DFT (r2SCAN) predicts that a tungsten-on-bismuth substitution (W_Bi) in cubic PtBiTe (platinum bismuth telluride) (P213) (dopant: W, 25%) has a density of states N(E) averaged over approximately EF ± 0.4 eV of 0.620 states/eV per atom.